r2SCAN molecular dynamics predicts that one impact of a neutral 25 eV Ar atom on Si(111) fully capped with H on top Si sites, 5.2 nm⁻² of which have been exchanged for F (incidence ⊥ surface, F 1.28 Å off the incident axis at height 1.6 Å, Si 1.25 Å off it at depth 0.1 Å, slab T = 0 K, depth from the top host atom (+ below, − above)) (remark: one trajectory, not a mean) has a kinetic energy of the slab (at 1.2 fs) of 0.00 eV, a kinetic energy of the slab (at 7.1 fs) of 0.00 eV, a kinetic energy of the slab (at 13 fs) of 0.03 eV, a kinetic energy of the slab (at 19 fs) of 0.83 eV, a kinetic energy of the slab (at 21.5 fs) of 1.98 eV and a kinetic energy of the slab (at 25.5 fs) of 4.40 eV.